Calculated properties

According to r²SCAN, TiIrRh (P2/m) (1 + 1 superlattice) has a formation energy of -0.77 eV per atom.

According to GGA-PBEsol, As1 Ir1 La1 (I4_1md) has a formation energy of -1.02 eV per atom.

According to r²SCAN, Sc4As2BiSb (R-3m) (1 + 1 superlattice) has a density of states within about 0.4 eV of the Fermi level of 0.198 states/eV per atom.

According to DFT-LDA, Fe4 Ga1 In1 (P-3m1) (superlattice period 1 + 1) has a volume of 12.5 Å³ per atom.

At the AM05 level, Mg2 S2 Se1 Te1 Zn2 (Pmm2) (superlattice period 1 + 1) shows a volume of 24.7 Å³ per atom.

According to mBEEF, Co8 Fe2 Nb1 W1 (P-4m2) (superlattice period 1 + 1) has a density of states within about 0.4 eV of the Fermi level of 0.989 states/eV per atom, a spin polarisation near the Fermi level of -47.01 % and a largest spin moment on one atom of 2.827 μB.

At the mBEEF level, As2 Hg1 (P6_3/mmc) (remark: doubtful: it includes the strain energy of another functional's geometry) shows a formation energy of 0.06 eV per atom.

According to r²SCAN, Co2 Ge1 Si1 Zr1 (Cmme) (superlattice period 2 + 2) has a density of 7.440 g/cm³, a mean distance to the nearest neighbour of 2.370 Å, a lattice constant a of 5.312 Å, a lattice constant b of 9.775 Å, a lattice constant c of 10.65 Å and a mean distance from Si to its 5 nearest neighbours of 2.267 Å.